{"formula": "bare Mo(110) versus α-cristobalite SiO2(101) with 4.9 NH2 per nm²", "case": "initial uptake of MoCl5 after the inhibitor aniline (100 Pa; a full layer wherever it stays), precursor gas at 10 Pa", "xc": "transition-state theory on r2SCAN+rVV10 (no better than guessing on published processes)", "remark": "this method missed its lab check on sticking probabilities; first steps on ideal surfaces, not a film's selectivity; the slab has a lower form; this approach missed its lab check on selectivity", "log10 of the uptake rate on Mo(110) over that on aminated cristobalite (250 °C)": 0.0}